{"compound": "outward diffusion of B at the TiN(100) surface", "system": "1.4 B atoms/nm², from its most stable site up to 2.15 Å deep to that on the surface", "method": "BEEF-vdW + harmonic transition-state theory on rescaled rev-vdW-DF2 geometries and vibrations", "remark": "not checked against measurements; magnetic, but relaxed without spin; the highest saddle may be that of a move along the surface; the saddle leads to a state with a displaced host atom", "log10 of the rate constant in s⁻¹ (200 °C)": 9.2, "log10 of the rate constant in s⁻¹ (300 °C)": 9.9, "log10 of the rate constant in s⁻¹ (400 °C)": 10.4}
{"compound": "amorphous oxide of In and Ga in the atomic ratio 3:1", "system": "Ga atom (neighbours O at 1.90, 1.98, 1.99, 2.03, 2.05 and 2.11 Å; nearest metal In at 3.04 Å; 2.22 Å from the defect) at interstitial H (charge +1; as a hydroxyl; nearest metals Ga at 2.2 Å, In at 2.6 Å, In at 3.0 Å, Ga at 3.1 Å and In at 3.2 Å)", "method": "HSE06 on r²SCAN geometries", "remark": "such values missed their lab check; a learned potential made the glass", "quadrupole coupling C_Q of ⁷¹Ga [MHz]": -16.3, "field-gradient asymmetry η": 0.80}
{"compound": "monoclinic As2Se3", "system": "erbium dopant on an arsenic site (Er(As)), on the 4e site with 3 Se neighbours at a mean 2.42 Å", "method": "r²SCAN+rVV10 with HSE06 band edges", "remark": "a lower state may be missing; 4f levels left out", "transition level above valence band (+2/0) [eV]": 0.31, "transition level below conduction band (+2/0) [eV]": 1.69}
{"compound": "pristine (110) facet of Ta", "system": "ordered monolayer of the alkyne C6H10 (R-C≡CH → RCC* + ½ H2, R = butyl), 4.35 molecules per nm², 1 per cell", "method": "r²SCAN+rVV10 on rev-vdW-DF2 geometries", "remark": "this kind of calculation missed its lab check; such changes were mostly too negative", "change in work function on coating [eV]": -1.10}
{"compound": "OH-terminated α-cristobalite SiO2(101) with 4.9 single Si-OH groups per nm²", "system": "band of the rock of CH2 bonded to C and N (mixed with the torsion of OH bonded to Si; C-C stretch of CH2 bonded to two C; the 2nd highest in wavenumber of 4 such; one mode per cell) at the reacting site after the step O-H* + SiMe3(NC4H8) → O-SiMe2(NC4H8)* + CH4, 1.6 nm² cell", "method": "DFT-PBEsol", "remark": "not checked against measurements; the product may have lower forms; rough, from few k-points", "infrared intensity (per cell, summed over both in-plane directions) [km/mol]": 20}
{"compound": "wurtzite-type AlN with magnesium substituted on 25% and tantalum on 12.5% of the cation sites", "system": "(0001) film at -3% biaxial strain, one quasi-random Al30Mg12Ta6N48 cell, uniform polarization reversal through the layered hexagonal structure", "method": "DFT (LDA)", "remark": "not checked against measurements", "switching barrier [meV per formula unit]": 425.1, "energy of the reversed state relative to the start, with the dopants left in place [meV per formula unit]": -1.0, "spontaneous polarization (half the charge switched along c) [μC/cm²]": 139.6}
{"compound": "pristine aluminum (111) substrate", "system": "Zr atom (bonded to 3 N and 5 C, and to Al of the surface) of intact adsorbed ZrCp(NMe2)3, coverage 0.91 per nm²", "method": "PBEsol ΔSCF on r²SCAN+rVV10 geometries", "remark": "not checked against measurements; partly dissociated, with a bond stretched by over 18%; less sure for a transition metal in a compound", "core-level Zr 3d5/2 binding-energy shift (relative to Zr bonded to 3 N and 5 C in gaseous ZrCp(NMe2)3, after adding the adsorbate-free surface's work function) [eV]": -0.57}
{"compound": "OsSi", "space_group": "Pm-3m", "system": "free-standing 0.73 nm thick (100) film, 5 atomic layers, both faces Si-terminated", "method": "PBEsol on rescaled r²SCAN geometries", "remark": "not checked against measurements", "excess energy over the bulk crystal (0 K, surplus atoms referred to diamond Si) [eV/atom]": 0.474, "excess energy per nominal surface area (0 K, surplus atoms referred to diamond Si) [J/m²]": 2.20}
{"compound": "amorphous In-Ga-Zn oxide (In:Ga:Zn = 2:3:1)", "system": "O atom (bonded to 1 In and 2 Ga at 1.86 to 2.10 Å), defect-free, quenched sample 3", "method": "r²SCAN with semicore states", "remark": "such values missed their lab check; a learned potential made the glass", "quadrupole coupling C_Q of ¹⁷O [MHz]": 4.06}
{"compound": "Si2V", "space_group": "P6222, hexagonal", "system": "interstitial boron (B(i)) diffusion, at the highest saddle for diffusion in three dimensions, B next to 3 Si and 3 V", "method": "DFT-r2SCAN", "remark": "rough, from a coarse k-mesh", "relaxation volume [Å³]": 10.8}
{"compound": "gaseous SiMe3(vinyl)", "system": "name: vinyltrimethylsilane", "method": "G0W0@ωB97X-D3(BJ)//ωB97X-D3(BJ)", "remark": "not checked against measurements", "binding energy of occupied level 11 (counted from the highest, with levels of like energy grouped) [eV]": 22.0, "binding energy of occupied level 12 (counted from the highest, with levels of like energy grouped) [eV]": 22.8, "binding energy of occupied level 13 (counted from the highest, with levels of like energy grouped) [eV]": 24.0}
{"compound": "Si-site vacancy close to the interface of a HfO2/SiO2 bilayer on Si(001)", "system": "7.2 Å into the Si from interface 1, the upper (001) face of Si against SiO2, at a site bonded to 4 Si", "method": "DFT-HSE06", "remark": "one site in one model", "net spin moment (charge state +2) [μB]": 0.00, "shortest distance across the vacancy, Si-Si (charge state +2) [Å]": 3.71}
{"compound": "amorphous oxide of Ga and Zn in the atomic ratio 2:1", "system": "Zn atom (bonded to 4 O; 3.89 Å from the defect) at an O vacancy (charge 0; the missing O was bonded to 2 Ga and 1 Zn; nearest metals Ga at 1.5 Å, Ga at 1.6 Å, Zn at 1.6 Å, Zn at 3.7 Å and Ga at 3.8 Å)", "method": "DFT-r2SCAN", "remark": "not checked against measurements; a learned potential made the glass; with the core hole its sign may differ", "initial-state Zn 1s binding-energy shift (relative to its element's mean in the defect-free film) [eV]": 0.50, "initial-state Zn 1s binding-energy shift (relative to the same atom without the defect) [eV]": -0.06}
{"compound": "zinc-blende GaP", "system": "antimony dopant on a gallium site (Sb(Ga)), charge 0", "method": "DFT-r2SCAN", "remark": "such values missed their lab check, which had only other elements; one k-point can split like atoms by about 0.3 eV", "initial-state P 2p binding-energy shift from the perfect crystal (mean over 3 atoms 2.6 Å from the defect's centre, the lower in value of 2 sorts there) [eV]": -0.19, "initial-state P 2p binding-energy shift from the perfect crystal (one atom 2.6 Å from the defect's centre, the higher in value of 2 sorts there) [eV]": 0.48, "initial-state Ga 2p binding-energy shift from the perfect crystal (mean over 3 atoms 3.6 Å from the defect's centre) [eV]": 0.02, "initial-state Ga 2p binding-energy shift from the perfect crystal (mean over 6 atoms 4.0 Å from the defect's centre) [eV]": -0.11, "initial-state Ga 2p binding-energy shift from the perfect crystal (mean over 3 atoms 4.1 Å from the defect's centre) [eV]": 0.18}
{"compound": "amorphous InGaZnO_x (In/Ga/Zn molar ratio 1/3/2)", "system": "O atom (bonded to 2 Ga and 1 Zn; 3.81 Å from the defect) (the lower in coupling of 2 such) at an O vacancy with one H 3.8 Å away (charge -1; as H on metal; the missing O was bonded to 3 Ga; the metals nearest to the vacant site are Ga at 1.4 Å, In at 2.1 Å, Zn at 2.4 Å, Ga at 3.3 Å and Ga at 3.4 Å)", "method": "HSE06 on r²SCAN geometries", "remark": "such values missed their lab check; a learned potential made the glass; metals trap two of the electrons, and in HSE06 such forms are almost never as stable as charge +1", "quadrupole coupling C_Q of ¹⁷O [MHz]": -6.40}
{"compound": "HfZrO4", "space_group": "P21", "system": "Ca on Hf's site, an ordered alloy", "method": "r²SCAN with HSE06 band edges", "remark": "a further charge may be stable", "highest stable charge [e]": 0.00, "lowest stable charge [e]": -2}